Computed values

[r²SCAN] SrCaCr2O8 (space group I-4m2, no. 119), point defect V_{Cr}^{0} (site 1 of 2), periodic cell with 36 atoms: net magnetic moment of the simulation cell (spin only) = 6 Bohr magnetons, max. atomic spin moment m_s = 1.403 Bohr magnetons
[r2SCAN+SOC] AuGeP2 (space group I-42d, no. 122), (110) slab, 3.9 Å thick layer (remark: doubtful: it includes the strain energy of another functional's geometry): surface energy γ = 0.65 J/m^2
[HSE06] Co5Ni2, (001) slab, film thickness ~11 Å, {210}-oriented with respect to the parent cubic axes, Ru in place of the outermost Co: calculated bandgap = 0.00 eV
[CHGNet 0.3.0 (machine-learned potential)] NbO (space group Pm-3m), (110) surface, 3.9 Å film: surface energy γ = 1.67 J/m^2
[r²SCAN] Mg5PdAl (space group P4/mmm), Cu substituting for Mg (14-fold site), 1 in 20: lattice parameter a = 4.513 Å, unit-cell edge length c = 6.837 Å, ⟨d⟩ from the doped site to its 14 NNs = 3.051 Å, change in average atomic volume = -2.239 %
[optPBE-vdW] Hf4AuC2P (space group P-6m2, no. 187): calculated bandgap = 0.00 eV
[r²SCAN] MnPd8 (space group I4/mmm, no. 139), (100) slab, 8.2 Å thick layer: workfunction = 4.61 eV
[MS-PBEl] Sc2Zr6SO (space group Fm-3m, no. 225): DOS near E_F (about ±0.4 eV) = 0.729 states/eV per atom, energy relative to the composition-weighted average of ScZr3O and ScZr3S in their Pm-3m forms = -58.32 meV/atom
[rev-vdW-DF2] MgCdPt4Ga2 (space group Cmmm, no. 65): formation energy from the elements = -0.55 eV/atom
[GGA-PBEsol] NpCl3 (space group P6_3/m, no. 176), (0001) slab, 10.5 Å thick layer: ionization potential (IP) = 4.34 eV
[GGA-PBEsol] TiW2Mn (space group F-43m, no. 216), (110) slab, 6.5 Å thick layer: surface energy γ = 3.20 J/m^2
[MACE-MPA-0 (machine-learned potential)] YAu2In (space group P63/mmc), (11-20) surface, 9.4 Å film: surface energy γ = 0.85 J/m^2
[PET-MAD-S 1.6 (machine-learned potential)] La3RhZn3SnGe (space group P-6, no. 174): volume = 22.9 Å³ per atom
[r2SCAN+SOC] MnP-type PtSi, point defect Zr_{Pt}, with 25% zirconium: DOS near E_F (about ±0.4 eV) = 0.433 states/eV per atom
[r²SCAN] AgAu5Ge2 (space group Amm2, no. 38) (remark: doubtful: it includes the strain energy of another functional's geometry): energy relative to the composition-weighted average of Ag3Ge and Au3Ge in their P63/mmc forms = -16.81 meV/atom
[LDA] Hf5Co4Pd (space group P4/mmm), (101) surface, 9.2 Å film: calculated bandgap = 0.00 eV